Simulation summary

Within scalar-relativistic r2SCAN, an isolated neutral Li–Be atom pair (lowest electronic state found, spin-unrestricted) is found to have a net number of unpaired spins (0.6 Å apart) of 3, a net number of unpaired spins (0.7 Å apart) of 3, a net number of unpaired spins (0.8 Å apart) of 3, a net number of unpaired spins (0.9 Å apart) of 3, a net number of unpaired spins (1 Å apart) of 3 and a net number of unpaired spins (1.1 Å apart) of 3.
Within r2SCAN+rVV10, the COS/Si(100) adsorption system, bare p(2×2) substrate with buckled dimers (coverage 0.85 per nm², intact) (remark: partly dissociated, with a bond stretched by over 18%) is found to have a net Bader charge on the adsorbate of -1.32 e and a vacuum level shift on adsorption of 0.47 eV.
an unsupported 8-cation-layer (110) slab cleaved from ferroelectric o-HfO$_{2}$ (Pca21) (polar axis c, with 3 H2O taken up on each face per 36 Å² cell) was studied in one-shot HSE06 on r2SCAN+rVV10 orbitals and geometries (remark: not checked against measurements; sensitive to the arrangement of H), where its change in ionisation energy from the bare film (from the bulk band edge, mean of both faces) equals -0.43 eV.
The reaction O-SiH3* + NH3 → O-SiH2(NH2)* + H2 (co-reactant's ligand exchange; following O-H* + SiH3(NiPr2) → O-SiH3* + HNiPr2; the grafted Si is bonded to one O of the surface) on α-cristobalite SiO$_{2}$(101) with 4.9 single Si-OH groups per nm² (1.63 nm² cell) was studied in transition-state theory on HSE06-D3(BJ)//r2SCAN+rVV10 (remark: r2SCAN+rVV10 missed its lab check on barriers; a higher saddle may lie on the way), where its log10 of the rate of crossing the barrier in s⁻¹ (from the gas at 1 Torr, per free site, 100 °C) equals -6.8, its log10 of the rate of crossing the barrier in s⁻¹ (from the gas at 1 Torr, per free site, 200 °C) equals -5.3, its log10 of the rate of crossing the barrier in s⁻¹ (from the gas at 1 Torr, per free site, 300 °C) equals -4.4, its log10 of the rate of crossing the barrier in s⁻¹ (from the gas at 1 Torr, per free site, 400 °C) equals -3.7, its log10 of the rate constant of crossing the barrier in s⁻¹ (from the adsorbed state, 100 °C) equals -5.6 and its log10 of the rate constant of crossing the barrier in s⁻¹ (from the adsorbed state, 200 °C) equals -2.3.